Calculated properties

Calculations on AlGe2TaO6 in Fm-3m (at 2 GPa) with DFT-PBEsol yield a theoretical band gap of 1.99 eV.
With HSE06@PBE, we obtain for GaAlN2 in P3m1 (+0.75% biaxial strain in the (11-20) plane) a theoretical band gap of 3.84 eV.
Calculations on a sheet of HfTiSiGeTe8 with DFT-r2SCAN yield a theoretical band gap of 0.81 eV.
Calculations on CdI2-type magnesium iodide (-2% biaxial strain in the (0001) plane) with DFT-HSE06 yield a theoretical band gap of 4.41 eV.
Calculations on In3Ga2Al3P8 in Cm (-1.5% biaxial strain in the (001) plane) with DFT-PBEsol yield a theoretical band gap of 1.12 eV.
Calculations on Pd4GeSi in P-6m2 with r2SCAN+rVV10 yield a theoretical band gap of 0.00 eV.
With DFT (LDA), we obtain for SrAl2HfO6 in R32 a theoretical band gap of 3.74 eV.
With DFT-r2SCAN, we obtain for YAl3O6 in R3 a theoretical band gap of 5.87 eV.